Computed values

r2SCAN0 gives Mg2ZrTiNi4Bi4 in I-4 (remark: doubtful: it includes the strain energy of another functional's geometry) an energy of mixing ΔE_mix (reference states: MgZrNi2Bi2 and MgTiNi2Bi2, both in space group I-42d) of 3.753 meV atom⁻¹.